Simulation summary

Formula & Space group & System & Method & Work function [eV] \\
\hline
TiNb2Mo4Al & R-3m & (10-10) surface, 6.5 Å film & DFT-PBEsol & 4.1 \\